Simulation summary

According to r²SCAN, the point defect Sb(Sn) in ordered Sn0.2Ge0.8 (space group C2/m) (1/6 substitution) has a density of states within about 0.4 eV of the Fermi level of 0.201 states/eV per atom.
At the optPBE-vdW level, the neutral point defect V(Na) in NaIrS2 (space group P-3m1) (36-atom supercell, referenced to the pure elements) shows a formation energy of 1.92 eV.
According to HISS, the (100) surface of ordered Sc0.2In0.6Ga0.2N (space group Imm2) (6.9 Å thin film) (remark: doubtful: it includes the strain energy of another functional's geometry) has a surface energy of 1.56 J/m².
According to PBEsol, the point defect Cu(Ru) (next to 1 In, 7 Nb and 6 Ru) in Nb3Ru4In (space group R-3m) (1/16 substitution) has a density of states within about 0.4 eV of the Fermi level of 0.786 states/eV per atom.
At the BEEF-vdW level, VSn3Se8 (space group P-3m1) (remark: doubtful: the cell and its end members may not have kept one structure) shows an energy of mixing from SnSe2 and VSe2 in the P-3m1 structure of 58.89 meV/atom.
According to r2SCAN+SOC, YScPt2 (space group P21/m) has a density of states within about 0.4 eV of the Fermi level of 0.500 states/eV per atom.
At the r²SCAN level, Sn substituting for In (site 1 of 3) in In3Ga3P2Sb4 (space group Cm) (1 in 9) shows a lattice constant a of 14.44 Å, a lattice constant b of 4.353 Å, a lattice constant c of 12.28 Å, a mean distance from the doped site to its 4 nearest neighbours of 2.781 Å and a change in volume per atom of 0.565 %.
According to PBEsol, a neutral Si vacancy (site 2 of 3) in Y2Ir3AuSi4 (space group C222) (40-atom cell) has a mean outward shift of the defect site's first shell of neighbours of -0.094 Å and a largest shift of a host atom of 0.095 Å.
According to PBEsol, WO3 (space group Cc) (remark: doubtful) has a calculated band gap of 1.49 eV. In experiments on WO3 (monoclinic, P21/c), the band gap is 2.8 eV.
At the PBEsol level, the (11-20) surface of Ba2PdSe (space group R-3m) (4.6 Å film) shows a surface energy of 0.50 J/m².
At the PBEsol level, LiCaAs (space group P4/nmm) shows a mean electron effective mass of 0.20 electron masses.
According to PET-OMat-S (machine-learned potential), Ta8NbV5 (space group Pm) has a bulk modulus of 176 GPa.